Simulation summary

SbTe₄Y₅ (No. 139) | r2SCAN+rVV10 | computed E_gap: 0.0 eV
AlCl₆Cs₂Rb (No. 225) | hybrid DFT (HSE06) | computed E_gap: 6.2 eV
BiO₇Sr₄ (No. 4) | hybrid DFT (HSE06) | computed E_gap: 2.4 eV
InO₂₀Ru₄Sr₁₀ (No. 87) | DFT (r2SCAN) | computed E_gap: 0.0 eV